{"compound": "a free-standing (011) film of 8 cation layers cut from monoclinic (P21/c) Hf0.5Zr0.5O2", "system": "Hf and Zr in alternate planes, with 1 × (O replaced by NH) on each face per 38 Å² cell", "method": "r2SCAN+rVV10", "remark": "not checked against measurements", "surface stress along the 5.11 Å cell edge (tensile positive) [N/m]": -0.95, "surface stress perpendicular to the 5.11 Å cell edge (tensile positive) [N/m]": 2.43, "magnitude of the surface shear stress along the 5.11 Å cell edge [N/m]": 0.79}
{"compound": "bare W(110)", "system": "reaction Hf(OiPr)4 → C12H27HfO4* + H* (by C-H scission; Hf(OiPr)4 = tetraisopropoxohafnium) at a full inhibitor layer of (dimethylamino)trimethylsilane (bound by SiMe3(NMe2) → SiC5H14N* + ½ H2; 2.0 per nm²), 1.48 nm² cell", "method": "r2SCAN+rVV10", "remark": "an unconfirmed saddle; the inhibitors move aside, over an unknown barrier", "q_Bader of the reacting W atom at the transition state [e]": 0.25, "q_Bader of the reacting C atom at the transition state [e]": -0.23, "q_Bader of the reacting H atom at the transition state [e]": -0.14}